Compound  Symmetry  System  Theory  Remark  Result  lab value
In$_4$Sn  C2/m, no. 12  aluminum dopant on a tin site, site fraction 1/6  PET-OMat-S (machine-learned potential)  doubtful: it relaxed to a cell whose proportions differ from the given one's by over 8%  substitutional energy 0.39 eV  -
Y$_3$Zn$_2$Al$_7$  R$\bar{3}$m, no. 166  neutral antisite aluminum on the zinc sublattice, 48-atom host supercell, chemical potentials taken from the elemental phases  PBEsol  -  E$_{form}$ 0.44 eV  -
MoSSe  Pmma, no. 51  -  PET-OMat-S+D3(BJ) (machine-learned potential)  -  ΔE$_f$ -0.85 eV per atom  -
CuZrP2  P4/nmm  Mn substituting for Cu, 1 in 8  HSE06  -  substitutional energy 0.10 eV  -
Mg$_4$Ag$_3$Ge  R$\bar{3}$m, no. 166  neutral vacant magnesium site (14-fold site), 32-atom simulation cell  r2SCAN  -  mean outward NN displacement Δr around the defect -0.054 Å; maximum host-atom displacement 0.171 Å  -
NbW$_2$S$_3$Te$_2$Se  Cm, no. 8  -  r2SCAN+D3(BJ)-ATM  -  density of states within about 0.4 eV of the Fermi energy 0.328 states/eV per atom  -
SrSn$_2$Te$_3$(11$\bar{2}$0)  P$\bar{3}$m1, no. 164  6.8 Å thick  r2SCAN  -  theoretical E$_{gap}$ 0.38 eV  -
Co$_8$Pt$_3$(100)  C2/m, no. 12  7.8 Å thick  PET-OMat-S (machine-learned potential)  -  surface energy σ 2.43 J/m²  -
Ga3Al20InSb24  P31m  -  HSE06  -  unit cell dimension a 7.547 Å; c-axis lattice parameter 28.70 Å  -
BaSrLa$_2$Cu$_2$S$_6$  Amm2, no. 38  -  PBEsol  doubtful: the cell and its end members may not have kept one structure  mixing enthalpy with respect to Cmcm BaLaCuS$_3$ and Cmcm SrLaCuS$_3$ 3.360 meV atom⁻¹  -
Cd$_5$HgSe$_4$Te$_2$  Cm, no. 8  arsenic dopant on a tellurium site (next to 3 Cd and 1 Hg), site fraction 1/6  mTASK  -  theoretical widest DOS gap near the Fermi level E$_F$ 1.289 eV; theoretical highest occupied to lowest unoccupied eigenvalue gap 0.000 eV  -
Ba$_3$FeSn$_2$O$_9$  P$\bar{3}$m1, no. 164  neutral vacant barium site (site 1 of 2), 30-atom simulation cell  vdW-DF-cx  -  density of states within about 0.4 eV of the Fermi energy 0.319 states/eV per atom; DOS spin polarization near E$_F$ -1.61 %; total magnetization of the cell 6.681 Bohr magnetons; maximum local spin moment 2.504 Bohr magnetons  -
YSeF  P2$_1$/m, no. 11  antimony dopant on a selenium site (site 4 of 4), site fraction 1/16  r2SCAN  -  substitutional energy 3.76 eV  -
Ba$_3$SrAu$_4$Sn$_2$  C2, no. 5  -  r2SCAN  -  density of states within about 0.4 eV of the Fermi energy 0.344 states/eV per atom; mixing enthalpy with respect to Immm Ba$_2$Au$_2$Sn and Immm Sr$_2$Au$_2$Sn 6.254 meV atom⁻¹  -
NaAlSe$_2$(100)  I4/mcm, no. 140  7.5 Å thick  r2SCAN  -  theoretical min. direct gap 3.217 eV  -
Tl$_2$ZrBr$_6$  R$\bar{3}$, no. 148  lead dopant on a thallium site, site fraction 1/8  r2SCAN+rVV10  -  substitutional energy 1.30 eV  -
Sc$_9$ZrAl$_2$  P4/mmm, no. 123  cadmium dopant on an aluminum site, site fraction 1/4  MACE-MPA-0 (machine-learned potential)  -  substitutional energy 0.45 eV  -
ScGa3Al3N7  R3m  C substituting for N (site 4 of 7), 14.3% C  HSE06  -  theoretical highest occupied to lowest unoccupied eigenvalue gap 0.000 eV  -
Ti$_6$RuCu$_5$(010)  Cmm2, no. 35  13.1 Å thick  HSE06  -  density of states within about 0.2 eV of the Fermi energy 0.557 states/eV per atom  -
Mo$_2$Al  P$\bar{3}$m1, no. 164  -  EAM (force field)  without LO-TO splitting  maximum zone-center phonon frequency (no LO-TO splitting) 279 cm⁻¹  -
LaPt$_3$Al$_2$(110)  Cmcm, no. 63  12.7 Å thick  SCAN+rVV10  -  work function 3.89 eV  -
Pb$_4$Sn$_2$Te$_5$Se  C2/m, no. 12  -  mBJ  -  hole conductivity effective mass (directional harmonic mean) 0.125 m₀  -
AgGaTe2  I-42d  Re substituting for Ga, 1 in 8  SOGGA11-X  -  theoretical widest DOS gap near the Fermi level E$_F$ 2.678 eV; theoretical highest occupied to lowest unoccupied eigenvalue gap 2.678 eV  undoped AgGaTe2 (chalcopyrite, I-42d): band gap = 1.32 eV (300 K)
P$_4$N$_6$O(010)  Pnnm, no. 58  3.4 Å thick  AM05  -  IP 5.68 eV  -
YbIr$_2$  Fd$\bar{3}$m, no. 227  scandium dopant on an ytterbium site, site fraction 1/8  OFR2  doubtful: it includes the strain energy of another functional's geometry  substitutional energy -0.29 eV  -
NaO$_4$I  C2/c, no. 15  lithium dopant on a sodium site, site fraction 1/4  PBEsol  -  theoretical highest occupied to lowest unoccupied eigenvalue gap 1.747 eV  -
Au$_5$Ag$_6$Sn  Immm, no. 71  -  PET-MAD-S 1.6 (machine-learned potential)  -  frequency of the lowest Γ-point optical mode (negative values denote imaginary frequencies) 51.62 cm⁻¹  -
TaNb$_3$C$_2$  Pmn2$_1$, no. 31  -  r2SCAN+rVV10  -  V/N 13.9 Å3/atom  -
CdHg2SeTe2  Imm2  (100) surface, 9.0 Å film  LDA  -  IP 5.25 eV  -
Ta$_2$TiPt$_2$Se$_{10}$  P1, no. 1  neutral vacant platinum site (site 1 of 2), 30-atom simulation cell  r2SCAN+D3(BJ)  -  density of states within about 0.4 eV of the Fermi energy 0.286 states/eV per atom  -
Cd$_5$S$_3$Se$_2$  Cm, no. 8  phosphorus dopant on a sulfur site (site 1 of 2), site fraction 1/9  r2SCAN+rVV10  doubtful  total magnetization of the cell 0.447 Bohr magnetons; maximum local spin moment 0.126 Bohr magnetons  -
NaAlP$_2$Se$_6$  -  atomically thin sheet  WC  -  conduction band minimum below the vacuum level 3.86 eV  -